DFT results

[ωB97M-V/SMD//B3LYP-D4] TS1 for aqueous H2O2 oxidation of the In-P bond in the InP cluster In(OH)2(H2O)-PH2, no further explicit waters, etchant at 1 mol/L, multistep oxidation; at this point: 2 H transfers: Wiberg index of the scissile In–P bond to the leaving group = 0.70, intrinsic atomic orbital partial charge on the central indium atom = 1.49 e, leaving-phosphorus IAO charge = 0.08 e